Calculated properties

* Mg3ZnSnSiO8 (space group R3m): r²SCAN+D3(BJ)-ATM cell volume per atom 10.4 Å³ per atom
* Si2SnGe (110) surface (space group P4/mmm), slab thickness = 8.2 Å: r²SCAN (remark: doubtful: it includes the strain energy of another functional's geometry) specific surface energy 0.46 J/m2
* FeNi2 (110) surface (space group Pmmm), slab thickness = 4.0 Å: EAM (force field) specific surface energy 1.67 J/m2
* Li4CuAgAu2O4 (space group Fmm2): GGA-PBEsol me* 0.44 m_e
* Sr2CN2Cl2 (space group C2/m), (010) surface, 8.5 Å film: revPBE+D3(BJ) E_vac − E_CBM 1.44 eV
* HfZrO4 (110) surface (space group I4_1/a), slab thickness = 7.2 Å: GGA-PBE E_vac − E_CBM 2.29 eV
* SiSn (space group P3m1), neutral Sn vacancy (next to 4 Sn), 24-atom cell: r²SCAN average DOS within approximately ±0.4 eV of the Fermi level 0.276 states/eV per atom
* Bi4O4Cl3Br (space group Amm2), 2D form, layer count 2: PBE+D3(BJ) calculated VBM–CBM gap 2.50 eV